the Au₃Bi₅Sb(10-10) surface (space group P31m) (11.7 Å thick layer) was studied in vdW-DF-cx, where its density of states within about 0.2 eV of the Fermi level equals 0.504 states/eV per atom.
Within AM05, a (100) film of Rb2NaMnF6 (about 12 Å thick, with Br for the outermost F) is found to have a density of states within about 0.2 eV of the Fermi level of 0.165 states/eV per atom, a spin polarisation near the Fermi level of 77.43 % and a largest spin moment on one atom of 3.953 μB.
Within LDA, the Y₃Sn₇(100) surface (space group Cmmm) (8.7 Å thick layer) is found to have a density of states within about 0.2 eV of the Fermi level of 0.380 states/eV per atom.
A (001)-oriented film of RhPt₂Bi₄ (ca. 12 Å thick, in the ordered crystal's own setting, outermost Bi sites occupied by Sb) was studied in LDA, where its density of states within about 0.2 eV of the Fermi level equals 0.562 states/eV per atom.
W3CrB4 (space group Imm2) was studied in LDA, where its density of states within about 0.2 eV of the Fermi level equals 0.438 states/eV per atom.
Within PBEsol, the (100) surface of BaMgCu (space group P4/nmm) (6.5 Å film) is found to have a density of states within about 0.2 eV of the Fermi level of 1.100 states/eV per atom.
Within vdW-DF-C09, AuAg₄ (space group R-3m) is found to have a density of states within about 0.2 eV of the Fermi level of 0.260 states/eV per atom.
Within r²SCAN, the Hf₄Pd(110) surface (space group I4/mmm) (4.5 Å thick layer) is found to have a density of states within about 0.2 eV of the Fermi level of 0.921 states/eV per atom.
TaRu₃ (space group P6₃/mmc) was studied in HSE06, where its density of states within about 0.2 eV of the Fermi level equals 0.744 states/eV per atom.
the Ir₅Pt(110) surface (space group P4/mmm) (7.7 Å thick layer) was studied in WC (remark: doubtful), where its density of states within about 0.2 eV of the Fermi level equals 1.430 states/eV per atom.
the Ti₃Nb₂C₂N₃(001) surface (space group I4/mmm) (10.8 Å thick layer) was studied in r²SCAN, where its density of states within about 0.2 eV of the Fermi level equals 0.362 states/eV per atom.
the ordered Ta₂W₀.₅Mo₀.₅(110) surface (space group P4/mmm) (9.1 Å thick layer) was studied in HSE12s+SOC, where its density of states within about 0.2 eV of the Fermi level equals 0.685 states/eV per atom.
Within PBEsol, a (110)-oriented film of YAuAgIn (roughly 10 Å in thickness, outermost Ag sites occupied by Cu) is found to have a density of states within about 0.2 eV of the Fermi level of 0.510 states/eV per atom.
the CoPd₂Ni(11-20) surface (space group R3m) (4.0 Å thick layer) was studied in PBEsol, where its density of states within about 0.2 eV of the Fermi level equals 1.563 states/eV per atom, its spin polarisation near the Fermi level equals -78.64 % and its largest spin moment on one atom equals 2.108 μB.
the Sc₄NS(010) surface (space group C2/m) (10.0 Å thick layer) was studied in LDA, where its density of states within about 0.2 eV of the Fermi level equals 1.056 states/eV per atom.
TaMo (space group P4/nmm) was studied in HSE06, where its density of states within about 0.2 eV of the Fermi level equals 0.602 states/eV per atom.
LaZn₂As₂ (space group P-3m1) was studied in HSEsol, where its density of states within about 0.2 eV of the Fermi level equals 0.307 states/eV per atom.
the Ti₃Cu₂O(001) surface (space group P4₁32) (10.0 Å thick layer) was studied in PBEsol, where its density of states within about 0.2 eV of the Fermi level equals 0.977 states/eV per atom.
Within r2SCAN+D3(BJ), a two-dimensional structure of Hf₂NbTe₂ (space group I4/mmm) (2-layer slab) (remark: doubtful) is found to have a density of states within about 0.2 eV of the Fermi level of 0.506 states/eV per atom.
Within r2SCAN+SOC, the (001) surface of Nb3N (space group Pnma) (8.1 Å film) is found to have a density of states within about 0.2 eV of the Fermi level of 0.720 states/eV per atom.
Within r²SCAN, the PtIn₄(101) surface (space group P4/nbm) (6.4 Å thick layer) (remark: doubtful) is found to have a density of states within about 0.2 eV of the Fermi level of 0.481 states/eV per atom.
Within r²SCAN, the SrCa₈Pd₆(11-20) surface (space group R-3) (8.6 Å thick layer) is found to have a density of states within about 0.2 eV of the Fermi level of 0.295 states/eV per atom.
the V₈Au(110) surface (space group I4/mmm) (12.5 Å thick layer) was studied in PBEsol, where its density of states within about 0.2 eV of the Fermi level equals 1.356 states/eV per atom.
Within r²SCAN, the (010) surface of Sc2SbBi (space group Pbcm) (10.8 Å film) is found to have a density of states within about 0.2 eV of the Fermi level of 0.147 states/eV per atom.